gaseous GeCl(CH3)3
functional: ωB97X-D3(BJ)
electric dipole moment: 2.94 D

gaseous SiH3NHC(CH3)3
functional: ωB97X-D3(BJ)
electric dipole moment: 1.41 D

gaseous MoO(CH3N(CH3)NH)Cl2
functional: ωB97X-D3(BJ)
electric dipole moment: 7.24 D

gaseous SiH2Br2
functional: ωB97X-D3(BJ)
electric dipole moment: 1.16 D

gaseous YEt2(NH2), name: amidodiethylyttrium
functional: ωB97M-V without VV10//ωB97X-D3(BJ)
electric dipole moment: 1.39 D

gaseous Ga2(C9H14N2)2(Me)2 (C9H14N2 has SMILES CC(C)(C)[N-]Cc1ccc[n-]1), from the crystal structure (C2/c, Z = 4, primitive cell), Al-analogue packing assumed (hypothetical)
functional: rev-vdW-DF2
electric dipole moment: 6.50 D
average Ga–N bond length: 2.000 angstrom
average Ga–C bond length: 1.968 angstrom

gaseous Sn(OEt)4, name: tetraethoxotin
functional: ωB97M-V without VV10//ωB97X-D3(BJ)
electric dipole moment: 0.01 D

an isolated pair of neutral Lu and Hg atoms, lowest electronic state found, positive if the Hg end is positive
functional: scalar-relativistic r2SCAN
dipole moment at a separation of 2.8 Å: -0.84 D

gaseous Ru(CH3)2F3
functional: ωB97X-D3(BJ)
electric dipole moment: 4.27 D

gaseous TaCl4(Me-amd), name: tetrachloro(N,N'-dimethylacetamidinato)tantalum
functional: ωB97M-V without VV10//ωB97X-D3(BJ)
electric dipole moment: 6.88 D